crystal  symmetry  system  functional  result
ScCu3Se3  R-3  under 10 GPa pressure  DFT-PBEsol  hole mass (harmonic mean over directions) 0.280 m_e
SrAg2ZrS4  Cmm2  -  DFT-r2SCAN  calculated smallest direct gap 1.065 eV